{"formula": "C4N4S3", "sg": "Pbcn", "xc": "the study of doping limits (r2SCAN+rVV10, against HSE06's band edges)", "CBM energy minus n-type Fermi-level pinning energy [eV]": 1.20, "p-type Fermi-level pinning energy above the valence-band maximum [eV]": 0.66}
{"formula": "TiVO₄", "sg": "C2/m", "xc": "r2SCAN+U", "volume per atom [Å³ per atom]": 12}
{"formula": "AlWO4", "sg": "C2/m", "xc": "r2SCAN", "net magnetization [μB per atom]": 0.0}
{"formula": "ordered BeTe₀.₅Se₀.₅", "sg": "Cmmm", "xc": "HSE06", "calculated bandgap [eV]": 3.1}
{"formula": "SrPbIn₂Ge₈N₁₄(112)", "sg": "P4̄", "xc": "r2SCAN", "surface energy per unit area [J m-2]": 1.2}
{"formula": "Sr₂La₃In₂TaO₁₂", "sg": "P1̄", "xc": "DD-r2SCANH with spin-orbit coupling", "calculated bandgap [eV]": 5.5}
{"formula": "B1 MnO(100)", "xc": "the study of adsorption in HSE06+D4 (starting from r2SCAN's structures)", "energy of adsorption of CO from the D4-corrected HSE06 hybrid functional [eV]": -0.31, "energy of adsorption of H₂O from the D4-corrected HSE06 hybrid functional [eV]": -0.54, "E_ads(CO) − E_ads(H₂O) (HSE06+D4) [eV]": 0.23}
{"formula": "rhombohedral YOF", "sg": "R-3m", "case": "neutral O vacancy", "xc": "r2SCAN", "total magnetic moment change ΔM upon vacancy formation [μB]": 0.00}
{"formula": "Be₃TeSe₂", "sg": "Imm2", "xc": "r2SCAN+rVV10", "net magnetization [μB per atom]": 0.0}
{"formula": "K₂Ca(HF₂)₄", "sg": "P4/nnc", "xc": "HSE06", "calculated bandgap [eV]": 9.6}
{"formula": "Li3SeF", "sg": "Pm-3m", "xc": "HSE06", "calculated minimum direct band gap [eV]": 5.12}
{"formula": "As₂₃Te₂S₂₄Br₂₃", "sg": "P1", "xc": "HSE06+D3", "calculated band gap with SOC [eV]": 1.57, "mass per unit volume [g/cm³]": 4.32, "ΔE vs. competing phases [meV per atom]": 18}
{"formula": "CsMg₄Ga₄AlTe₁₂", "sg": "P1", "xc": "r2SCAN", "mass per unit volume [g/cm³]": 4.58, "atomisation energy per atom [eV per atom]": 3.02}
{"formula": "LuAu₃Sc₂O₆(101̄0)", "sg": "P6₃/mcm", "xc": "r2SCAN", "surface energy per unit area [J m-2]": 1.1}
{"formula": "NaCu₃Hf₂O₆", "sg": "C2/m", "xc": "r2SCAN", "formation energy [eV per atom]": -2.3}
{"formula": "Mg2In2Se5", "sg": "R3m", "xc": "r2SCAN+rVV10", "mass per unit volume [g/cm³]": 4.66, "ΔE vs. competing phases [meV per atom]": 40, "atomisation energy per atom [eV per atom]": 3.49}